DD-PBE0 on HSE06 geometries gives a nearest-neighbor Ti_Si–O_i pair in 4H-SiC (4H polytype, quasi-cubic silicon site, -1 charge state, spin-1/2, approximately Cs symmetry) (remark: this charge is never the stable one; sensitive to the k-mesh) a combined contribution of all carbon atoms to the net spin magnetisation of 0.19 electrons, a combined contribution of all oxygen atoms to the net spin magnetisation of 0.01 electrons, a combined contribution of all silicon atoms to the net spin magnetisation of 0.38 electrons and a combined contribution of all titanium atoms to the net spin magnetisation of 0.42 electrons.